Computed values

OH-terminated amorphous SiO2 (4.1 OH nm⁻²), tetrakis(dimethylamido)hafnium adsorbed on a full inhibitor layer of butyltrihydroxysilane (bound by Si(nBu)(OH)3 + H* → SiC4H11O2* + H2O; 2.8 per nm²), simulation cell cross-section 1.45 nm² by rev-vdW-DF2//r²SCAN+rVV10 (remark: not checked against measurements; one patch of a glass that a learned potential made; the slab has a lower form) => ΔE_ads for the molecularly adsorbed state (negative = stable) -1.20 eV
low-density non-crystalline InGaZnO4 (mass density 5.53 g/cm³), O atom (neighbours Zn at 2.00 Å (which has 4 O), Zn at 2.04 Å (4 O), In at 2.14 Å (5 O), In at 2.20 Å (4 O); 3.53 Å from the defect) at an O vacancy holding one H (charge 0; as H on metal; the missing O was bonded to 3 In and 1 Zn; nearest metals In at 1.8 Å, Zn at 2.2 Å, In at 2.5 Å, In at 2.7 Å and In at 2.8 Å) by HSE06 on r²SCAN geometries (remark: not checked against measurements; a learned potential made the glass; it may ionize in a larger cell; this form is never the stable one in HSE06) => isotropic component of the ¹⁷O hyperfine tensor -92.0 MHz, smallest-magnitude ¹⁷O A-tensor principal component -78.0 MHz, intermediate-magnitude principal value of the ¹⁷O hyperfine tensor -78.0 MHz, oxygen-17 principal hyperfine parameter A of largest magnitude -121 MHz
amorphous HfO2 with 6.7 OH per nm², MoCl5 adsorbed on a full inhibitor layer of (dimethylamino)trimethylsilane (bound by SiMe3(NMe2) + H* → SiC3H9* + C2H7N; 2.5 per nm²), 1.19 nm² cell, gas at 10 Pa by transition-state theory on rev-vdW-DF2//r²SCAN+rVV10 (remark: not checked against measurements; one patch of a glass that a learned potential made; with estimated vibrations) => log10 of the equilibrium fractional coverage by the intact molecule at 400 °C, ignoring reactions -9.0